diamond cubic Si (Fd-3m), Fe on Si's site, charge +1, spin 3/2, about Cs symmetry, nucleus: Si with 4 Si at 2.35 to 2.38 Å, 3.92 Å from the atom with the most spin
functional: PBEsol on HSE06 geometries
remark: not fully relaxed; another electronic state than HSE06's; may be spin-contaminated; not a gapped ground state in this method; sensitive to the k-mesh
∫(ρ↑ − ρ↓) dV over the atom's Voronoi cell: 0.018 electrons

alpha-quartz SiO2, Y dopant on a Si site, charge 0, spin 1/2, about C1 symmetry, nucleus: Y with 6 O at 2.02 to 2.88 Å, part of the defect, 2.59 Å from the atom with the most spin
functional: PBEsol on HSE06 geometries
∫(ρ↑ − ρ↓) dV over the atom's Voronoi cell: -0.005 electrons

monoclinic HfO2 (No. 14), O monovacancy paired with a C dopant on an O site, charge -1, spin 1/2, on the O site with 4 Hf at a mean 2.20 Å and the O site with 3 Hf at a mean 2.08 Å, about C1 symmetry, nucleus: Hf with 6 O at 2.09 to 2.29 Å and 1 C at 2.17 Å, 6.12 Å from the atom with the most spin
functional: HSE06
∫(ρ↑ − ρ↓) dV over the atom's Voronoi cell: 0.015 electrons
s-projected spin magnetization within the atom's PAW sphere: 0.001 electrons
spin-up minus spin-down p occupation in the atom's PAW sphere: 0.001 electrons
d-projected spin magnetization within the atom's PAW sphere: 0.012 electrons

4H-SiC (P63mc), As on Si's site next to a vacancy of C, 4H polytype, charge 0, spin 1/2, on the hexagonal site of Si and the quasi-cubic site of C, about Cs symmetry, nucleus: C with 4 Si at 1.88 to 1.89 Å, 1.88 Å from the atom with the most spin
functional: r2SCAN on HSE06 geometries
∫(ρ↑ − ρ↓) dV over the atom's Voronoi cell: 0.044 electrons

beta-Si3N4 (No. 176), C dopant on a Si site paired with a C dopant on a Si site, charge +1, spin 1/2, about Cs symmetry, nucleus: Si with 4 N at 1.71 to 1.77 Å, 3.95 Å from the atom with the most spin, mean of 2 alike
functional: r2SCAN on HSE06 geometries
∫(ρ↑ − ρ↓) dV over the atom's Voronoi cell: 0.003 electrons